Simulation summary

NbSeSBr₂ (Cm)
functional: SCAN
remark: doubtful: it includes the strain energy of another functional's geometry
E_mix (ref. NbSe₂Br₂ and NbS₂Br₂, both C2/m): 4.973 meV atom⁻¹